Computed values

Compound	Symmetry	Case	Theory	Remark	Result
RuRhPt<sub>2</sub>Al<sub>4</sub>	P4mm	neutral Al vacancy (next to 8 Pt), periodic cell with 32 atoms	LDA	-	density of states within about 0.4 eV of the Fermi level 0.299 states/eV per atom
Co<sub>2</sub>PdNi<sub>3</sub> (100) surface	C2/m	8.2 Å thick	PBEsol	-	density of states within about 0.2 eV of the Fermi level 1.321 states/eV per atom; spin polarisation near the Fermi level -78.17 %; largest spin moment on one atom 1.887 μB
copper germanium sulfide (Cu<sub>2</sub>GeS<sub>3</sub>)	Imm2	(100) slab, 3.7 Å thick	r²SCAN+SOC	doubtful: it includes the strain energy of another functional's geometry	surface energy 0.37 J/m2
Sc2Ni6B	Fm-3m	(111) surface, 8.6 Å film	PET-OMat-S (machine-learned potential)	-	surface energy 1.67 J/m2
Sn<sub>4</sub>GeSi<sub>3</sub>	Amm2	neutral Sn vacancy (next to 2 Si and 2 Sn), supercell size: 32 atoms, reference: pure elements	vdW-DF-cx	doubtful: it includes the strain energy of another functional's geometry	formation energy 2.33 eV
CaMgCu	P21/c	In substituting for Mg, 1 in 8	PBEsol	-	density of states within about 0.4 eV of the Fermi level 0.556 states/eV per atom
ScCrAs<sub>2</sub> (11-20) surface	R-3m	5.6 Å thick	LDA	-	density of states within about 0.2 eV of the Fermi level 0.798 states/eV per atom; spin polarisation near the Fermi level 53.46 %; largest spin moment on one atom 3.042 μB
VSn	P6/mmm	(10-11) surface, 7.6 Å film	r²SCAN+SOC	doubtful: it includes the strain energy of another functional's geometry	surface energy 1.74 J/m2
LaCu<sub>2</sub>P<sub>2</sub> (11-20) surface	P-3m1	7.9 Å thick	r²SCAN+rVV10	-	surface energy 1.08 J/m2
Sr<sub>4</sub>Pt<sub>2</sub>Cu<sub>6</sub>PbAs<sub>7</sub>	C2	near pair	HSE06	-	density of states within about 0.4 eV of the Fermi level 0.316 states/eV per atom
Zr2TiVC4	R3m	-	PET-MAD-S 1.6 (machine-learned potential)	without LO-TO splitting	highest zone-center phonon 720 cm-1
GaAl<sub>7</sub>P<sub>7</sub>As	Cm	neutral interstitial H atom, periodic cell with 32 atoms	HSE06	-	calculated widest gap near the Fermi level 1.284 eV; calculated gap between filled and empty levels 0.000 eV